Calculated properties

Calculations on V_Fe⁰ in epsilon-FeSi (P2₁3) (32-atom cell) with GGA-PBEsol yield a calculated energy gap between occupied and unoccupied states of 0.000 eV. Calculations on Hᵢ⁰ in orthorhombic ordered NiGe₀.₅Si₀.₅ (Pmm2) (32-atom cell) with GGA-PBE yield a density of states N(E) averaged over approximately E_F ± 0.4 eV of 0.448 states/eV per atom. With HSE, we obtain for the (110) surface plane of zincblende TeZn (10.6 Å film) a calculated smallest direct gap of 2.788 eV. Experiment gives bulk TeZn (F-43m) a band gap of 2.26 eV (bulk). With GGA-PBE, we obtain for the (010) surface of Si2COS (Cc) (12.3 Å film) a valence band maximum below the vacuum level of 5.84 eV. With PBE+D3(BJ), we obtain for Sn_Hf in CdI2-type HfS₂ (1 in 9) a cell parameter a of 3.610 Å, a unit-cell edge length c of 5.772 Å, a ⟨d⟩ from the doped site to its 6 NNs of 2.576 Å and a change in average atomic volume of 0.888 %. With HSE, we obtain for P_C in a sheet of C (12.5% P) a valence band maximum below the vacuum level of 5.01 eV. Calculations on trigonal ordered MgS₀.₇₅Te₀.₂₅ (P3m1) with GGA-PBEsol yield an average volume per atom of 24.9 Å³/atom. Calculations on rhombohedral AlBi₃O₆ (R3) with DFT-LDA yield a calculated energy band gap of 2.16 eV. Calculations on the (110) surface of CoNiAl2 (P4/mmm) (6.0 Å film) with GGA-PBEsol (remark: doubtful) yield a density of states N(E) averaged over approximately E_F ± 0.2 eV of 0.634 states/eV per atom. With MACE-MPA-0 (machine-learned potential), we obtain for the (110) surface plane of zincblende MgO (11.4 Å film) a surface energy σ of 1.38 J m-2. As measured, MgO (Fm-3m) has a mean surface energy of 1 J/m² (298 K, in vacuum or inert gas). Calculations on rhombohedral AlInO₃ (R3̄c) with GGA-PBE yield a density of 6.112 g/cc, an average nearest-neighbor distance ⟨d_NN⟩ of 1.965 Å, a cell parameter a of 5.233 Å, a unit-cell edge length c of 13.05 Å and a mean In–neighbor distance (3 nearest neighbors) of 2.081 Å. With GGA-PBEsol, we obtain for cubic F₄InTi (P4̄3m) an average volume per atom of 21.8 Å³/atom.